Simulation summary

Task: estimate the r2SCAN+D3(BJ) result for Mo substituting for P in AgCu2PS4 (Pmn21) (1 in 4).
Answer: calculated gap between filled and empty levels 0.032 eV

Q: What does r²SCAN give for RbAuTe (P6₃/mmc)?
A: The calculated gap between filled and empty levels is 0.000 eV.

Q: What does HSE06 give for V_Cl⁰ (8-fold site) in α-Y₂NCl₃ (24-atom host supercell)?
A: The calculated gap between filled and empty levels is 0.000 eV.

Task: estimate the r²SCAN result for Sn_Cr in Na₂ScCrO₄ (P2/m) (site fraction 1/4).
Answer: calculated gap between filled and empty levels 0.289 eV

Task: estimate the LDA result for P_Ga⁰ (site 5 of 8) in Ga₈P₃As₅ (R3m) (48-atom host supercell).
Answer: calculated gap between filled and empty levels 0.044 eV

Q: What does HSE06 give for Oᵢ⁰ in Ba₅Sr₂Au₂ (P3̄m1) (36-atom host supercell) (remark: doubtful: the moment doesn't fit the electron count, so bands are partly filled on this k-mesh)?
A: The calculated gap between filled and empty levels is 0.000 eV, the net spin moment of the cell is 1 μB and the largest spin moment on one atom is 0.102 μB.

Q: What does PBE0-1/3 give for C_O (3-fold site) in M'-type gadolinium tantalate (6.25% C-doped)?
A: The calculated gap between filled and empty levels is 3.961 eV, the net spin moment of the cell is 30 μB and the largest spin moment on one atom is 6.974 μB.

Q: What does LDA give for Cd substituting for Ni in O1-NiO2 (P-3m1) (16.7% Cd)?
A: The calculated gap between filled and empty levels is 0.186 eV.

Q: What does LDA give for Bi substituting for Te (site 3 of 6) in CdHg3Zn2Te6 (Pm) (1 in 12)?
A: The calculated gap between filled and empty levels is 0.000 eV.

Task: estimate the optB88-vdW result for chalcopyrite copper gallium selenide (I4̄2d).
Answer: calculated gap between filled and empty levels 0.136 eV

Task: estimate the HSE06 result for Mo_U in cubic perovskite KUO₃ (site fraction 1/7).
Answer: calculated gap between filled and empty levels 1.593 eV, net spin moment of the cell 7 μB and largest spin moment on one atom 1.072 μB

Task: estimate the HSE06+D3(BJ) result for Ti substituting for Bi (site 2 of 3) in Bi3InSe6 (Cm) (1 in 9).
Answer: calculated gap between filled and empty levels 0.896 eV, net spin moment of the cell 1 μB and largest spin moment on one atom 0.917 μB